[HSE06 hybrid DFT] zinc-blende GaP (F-43m), Mg on Ga's site next to O on P's site, charge -1, spin 1/2, about Cs symmetry, nucleus: Mg with 1 O at 2.00 Å and 3 P at 2.53 to 2.54 Å, part of the defect, 3.41 Å from the atom with the most spin (remark: the isotropic part lacks core polarization): principal ²⁵Mg hyperfine value (smallest in size) = -1.83 MHz, principal ²⁵Mg hyperfine value (middle in size) = -1.90 MHz, principal ²⁵Mg hyperfine value (largest in size) = -3.12 MHz
[ωB97M-V/C-PCM//B3LYP-D4] reaction of the SiCN model cluster Si(CH₃)(OH)₂-NHSiH₃ with two molecules of HF in water that breaks the Si–N bond, 3 additional explicit water molecules, 1 M preassociated etchant, associative pathway (remark: this method missed its lab check; the change with temperature is unreliable; ωB97M-V's Si-N barriers are far below those from measured etch rates): log10 of the Eyring rate per bond in s⁻¹ (80 °C, 1 mol/L of preassociated etchant) = 5.2